Calculated properties

PBE0-D3(BJ)//ωB97X-D3(BJ) run on gaseous Si(SiH3)2, name: bis(silyl)silicon finished: electronic energy of the triplet relative to the singlet = 0.25 eV
r²SCAN + Boltzmann transport with electron-phonon scattering run on OsSi (Pm-3m) (remark: this method missed its lab check on Hall coefficients for a constant mean free path) finished: ordinary weak-field Hall coefficient at 295 K (negative if electron-like) = 2.12 ×10⁻¹⁰ m³/C, phonon-limited Hall mobility at 295 K = 47 cm²/(V s)